Calculated properties

Task: estimate the r2SCAN+U+rVV10 result for Rb2LiCrCl6 in P-3m1.
Answer: largest spin moment within a sphere 2.73 μB

Task: estimate the DFT-r2SCAN result for CuFe2InSe4 in I-42m.
Answer: largest spin moment within a sphere 3.27 μB, mean spin splitting in the top 1 eV of filled states 0.020 eV, mean spin splitting in the bottom 1 eV of empty states 0.013 eV and best other order less best altermagnet 5.0 meV per magnetic atom

Task: estimate the DFT-r2SCAN result for CrRuIr6 in P4/mmm.
Answer: largest spin moment within a sphere 2.48 μB

Q: What does DFT-r2SCAN give for GdCu2 in Imma?
A: The largest spin moment within a sphere is 7.12 μB.